compound; space group; system; functional; Bader charge of N (one atom 2.2 Å from the defect's centre) [e]; Bader charge of N (mean over 2 atoms 2.3 Å from the defect's centre) [e]; Bader charge of Si (mean over 2 atoms 2.4 Å from the defect's centre) [e]; Bader charge of N (one atom 2.8 Å from the defect's centre) [e]; Bader charge of N (mean over 2 atoms 3.0 Å from the defect's centre) [e]; Bader charge of Si (one atom 3.1 Å from the defect's centre) [e]
β-Si3N4; P63/m; Ge on Si's site next to O on N's site, charge +1, on the N site with 3 Si at 1.73 Å; r2SCAN; -2.08; -2.07; 3.12; -2.33; -2.33; 3.12